[HSE06+D3(BJ)] CdSn3O4 [Amm2], -1% biaxial strain in the (001) plane (remark: doubtful): computed electronic band gap = 0.51 eV
[PBEsol] Ce4Mn4SiGe3 [I4mm], at 5 GPa: volume per atom = 17.6 Å^3/atom
[HSE06] wolframite-type scandium tantalate, under uniaxial strain of -1% in the [010] direction: computed min. direct gap = 5.826 eV, elastic strain energy = 0.672 meV/atom, uniaxial stress σ (positive in tension) = -1.853 GPa
[PBEsol] MnCs2I5Br [I4mm, No. 107]: volume per atom = 38.1 Å^3/atom
[PET-MAD-S 1.6 (machine-learned potential)] VTi2C2Si [P-6m2, No. 187]: formation enthalpy = -0.86 eV atom⁻¹
[rVV10] VSnS2Se2 [P-3m1], -2% biaxial strain in the (0001) plane: net magnetic moment μ = 0.17 μ_B/atom
[PBEsol] Sr5BaO2S4 [Cm, No. 8]: static k value = 17.8
[PBEsol] NaHI2 [I4/mcm] (remark: doubtful: the cell is unstable against strain in DFT): elastic stiffness c11 = 12.76 GPa, elastic stiffness c12 = 35.06 GPa, elastic stiffness c13 = 5.68 GPa, elastic stiffness c33 = 20.40 GPa, elastic stiffness c44 = 1.76 GPa
[PBEsol] Y2SbTe [R-3m, No. 166]: B0 = 66 GPa
[TASK] SnPS3 [R-3, No. 148], under uniaxial strain of -3% in the [11-20] direction (remark: doubtful: the cells may differ in a second way, such as a distortion that only some of them made, so their differences needn't come from the stated change): computed electronic band gap = 2.02 eV
[r2SCAN+rVV10] Hf3NbNi2 [Fmm2]: DOS near EF (about ±0.2 eV) = 0.871 states/eV per atom
[PBEsol] Zn5Be3S5Se3 [P3m1, No. 156]: elastic stiffness c13 = 45.32 GPa, elastic stiffness c33 = 161.4 GPa, elastic stiffness c44 = 31.53 GPa, isotropic Poisson ratio (VRH) = 0.295, speed of sound (longitudinal, polycrystalline) = 5.456 km s⁻¹, transverse elastic wave velocity in the polycrystal = 2.940 km s⁻¹
[HSE06] HfNbN2 [Pmma]: frequency of the lowest Γ-point optical mode (negative values denote imaginary frequencies) = 132.8 1/cm
[r²SCAN] Pb3Mg2S3Se2 [R-3m, No. 166], +2% biaxial strain parallel to (10-10): frequency of the lowest Γ-point optical mode (negative values denote imaginary frequencies) = 28.58 1/cm
[PET-OMat-S (machine-learned potential)] Pd3Te2 [R32, No. 155]: volume per atom = 21.9 Å^3/atom
[LDA] MgHfAu4Zn2 [P4/mmm]: DOS near EF (about ±0.2 eV) = 0.366 states/eV per atom
[PBEsol+SOC] Al3CuTi2 [R-3m, No. 166], biaxially strained by +2.25% in the (11-20) plane, cell otherwise fixed: net magnetic moment μ = 0.11 μ_B/atom
[r²SCAN] Tl3PO4 (thallous phosphate) [P6_3, No. 173]: computed electronic band gap = 2.97 eV
[BEEF-vdW] SnPbSe2 [P4/mmm, No. 123], +0.8% biaxial strain parallel to (001) (remark: without LO-TO splitting): maximum zone-center phonon frequency (no LO-TO splitting) = 85 1/cm
[r²SCAN] Pt3Pd [Pm-3m] (remark: doubtful): average band velocity magnitude at EF = 2.898 10⁵ m/s
[r²SCAN] SiGe [Imm2, No. 44]: volume per atom = 22.5 Å^3/atom
[r²SCAN] Cu2Ir [C2/m, No. 12]: frequency of the lowest Γ-point optical mode (negative values denote imaginary frequencies) = 83.96 1/cm
[r2SCAN-L] TcCsRb2O4 [I-4, No. 82] (remark: doubtful): hole conductivity effective mass (directional harmonic mean) = 5.255 m₀
[r²SCAN] CsHSe [P2_1/m, No. 11]: frequency of the lowest Γ-point optical mode (negative values denote imaginary frequencies) = 20.39 1/cm, mean electronic dielectric constant ε∞ = 2.845, isotropically averaged refractive index n(λ → ∞) = 1.687
[r2SCAN+SOC] GaIn3N3Sb [Pm, No. 6]: volume per atom = 19.2 Å^3/atom
[MACE-MPA-0+D3(BJ) (machine-learned potential)] Ca4B2O6BrCl [P3m1]: elastic stiffness c44 = 10.51 GPa, isotropic Poisson ratio (VRH) = 0.335, speed of sound (longitudinal, polycrystalline) = 5.499 km s⁻¹, transverse elastic wave velocity in the polycrystal = 2.739 km s⁻¹, ΘD (elastic) = 368.0 K
[PBEsol] Ca2KCsSb2 [P4mm, No. 99]: hole conductivity effective mass (directional harmonic mean) = 0.847 m₀, Voigt–Reuss–Hill shear modulus = 8.52 GPa, VRH-averaged elastic modulus E = 22.23 GPa, elastic stiffness c11 = 38.48 GPa, elastic stiffness c12 = 5.45 GPa
[HSE06] YCdKF6 [P312, No. 149]: frequency of the lowest Γ-point optical mode (negative values denote imaginary frequencies) = 63.70 1/cm
[PET-MAD-S 1.6 (machine-learned potential)] KFr2H3 [I4/mmm, No. 139]: volume per atom = 30.5 Å^3/atom
[evGW0@r2SCAN] AgCNTe [Pnnm, No. 58]: computed electronic band gap = 3.34 eV
[PET-MAD-S 1.6 (machine-learned potential)] LaPdSi [P-6m2], +1.2% uniaxial strain along [1-100]: elastic strain energy = 0.734 meV/atom, uniaxial stress σ (positive in tension) = 0.848 GPa
[BEEF-vdW] 1T-niobium diselenide, at p = 4 GPa: DOS near EF (about ±0.2 eV) = 0.564 states/eV per atom, average band velocity magnitude at EF = 4.972 10⁵ m/s